{"formula": "Nb2CoNi5", "sg": "C222", "xc": "r2SCAN", "average distance between Ni and its 12 nearest neighbours [angstrom]": 2.571}
{"formula": "Ni3Cu3Li2", "sg": "Fmmm", "xc": "r2SCAN", "average distance between Ni and its 12 nearest neighbours [angstrom]": 2.492}
{"formula": "Pt3NiW", "sg": "Cm", "xc": "r2SCAN", "average distance between Ni and its 12 nearest neighbours [angstrom]": 2.720, "average distance between Pt and its 12 nearest neighbours [angstrom]": 2.737}